neutral Ne atom interacting with a neutral Tc atom in vacuum, head-on impact, CM-frame energies, lowest electronic state obtained; scalar-relativistic LDA (remark: not checked against measurements); r_min(E = 1 eV): 1.972 Å; r_min(E = 3 eV): 1.721 Å; r_min(E = 10 eV): 1.429 Å; r_min(E = 30 eV): 1.185 Å; r_min(E = 100 eV): 0.903 Å; r_min(E = 300 eV): 0.678 Å
an isolated pair of neutral Na and P atoms, lowest electronic state found, head-on collision, by centre-of-mass energy; scalar-relativistic ωB97M-V (remark: not checked against measurements); r_min(E = 1 eV): 1.917 Å; r_min(E = 3 eV): 1.735 Å; r_min(E = 10 eV): 1.393 Å; r_min(E = 30 eV): 1.072 Å; r_min(E = 100 eV): 0.793 Å; r_min(E = 300 eV): 0.586 Å
neutral Ir atom interacting with a neutral Bi atom in vacuum, head-on impact, CM-frame energies, lowest electronic state obtained; scalar-relativistic LDA (remark: not checked against measurements; lacks spin-orbit coupling, which matters here); r_min(E = 1 eV): 1.887 Å; r_min(E = 3 eV): 1.840 Å; r_min(E = 10 eV): 1.722 Å; r_min(E = 30 eV): 1.550 Å; r_min(E = 100 eV): 1.301 Å
an isolated pair of neutral Te and Ba atoms, lowest electronic state found, head-on collision, by centre-of-mass energy; scalar-relativistic r2SCAN (remark: not checked against measurements); r_min(E = 1 eV): 2.218 Å; r_min(E = 3 eV): 2.134 Å; r_min(E = 10 eV): 1.946 Å; r_min(E = 30 eV): 1.674 Å; r_min(E = 100 eV): 1.330 Å; r_min(E = 300 eV): 1.028 Å
an isolated pair of neutral Rh atoms, lowest electronic state found, head-on collision, by centre-of-mass energy; scalar-relativistic MP2 (remark: not checked against measurements; less sure, as one determinant describes the pair poorly); r_min(E = 1000 eV): 0.693 Å
isolated neutral Mg–Mg diatomic system, head-on impact, CM-frame energies, lowest electronic state obtained; scalar-relativistic r2SCAN (remark: not checked against measurements); r_min(E = 1 eV): 2.399 Å; r_min(E = 3 eV): 2.007 Å; r_min(E = 10 eV): 1.479 Å; r_min(E = 30 eV): 1.080 Å; r_min(E = 100 eV): 0.796 Å; r_min(E = 300 eV): 0.572 Å
an isolated pair of neutral Ti and Ir atoms, lowest electronic state found, head-on collision, by centre-of-mass energy; scalar-relativistic r2SCAN (remark: not checked against measurements); r_min(E = 300 eV): 0.846 Å; r_min(E = 1000 eV): 0.632 Å; r_min(E = 3000 eV): 0.452 Å
an isolated pair of neutral O and Au atoms, lowest electronic state found, head-on collision, by centre-of-mass energy; scalar-relativistic r2SCAN (remark: not checked against measurements); r_min(E = 1 eV): 1.474 Å; r_min(E = 3 eV): 1.414 Å; r_min(E = 10 eV): 1.291 Å; r_min(E = 30 eV): 1.125 Å; r_min(E = 100 eV): 0.903 Å; r_min(E = 300 eV): 0.697 Å